{"formula": "reactant complex of the gas-phase ligand exchange Ru(CH3)Cp(CO)2 + Zn(C2H5)2 → Ru(C2H5)Cp(CO)2 + Zn(C2H5)(CH3)", "case": "spin-zero state", "xc": "ωB97X-D3(BJ)", "Zn–C distance (bond formed in the reaction) [Å]": 5.08, "Mayer bond order of the Zn–C bond formed in the reaction": 0.00}
{"formula": "gas-phase ligand exchange between Rh(C2H5)Cl2 and Zn(C2H5)2 to form Rh(C2H5)2Cl and Zn(C2H5)Cl", "xc": "ωB97X-D3(BJ)", "R_Zn–C (reacting bond in reactant 2) [Å]": 1.96, "Zn–C Mayer bond order in the second reactant (reacting bond)": 0.97, "net atomic charge of Zn in the second reactant from Hirshfeld analysis [e]": 0.48}